Calculated properties

[DFT-PBEsol] trigonal rubidium magnesium iron hydride (Rb₂MgFeH₆) (P3̄m1), (112̄0) face, 6.0-Å-thick slab: electron affinity = 1.50 eV
[hybrid DFT (HSE06)] triclinic zirconium arsenide (Zr₇As₄) (P1̄), Pb at the As position (site 4 of 4), 1-in-16 replacement: substitution energy E_sub = 2.71 eV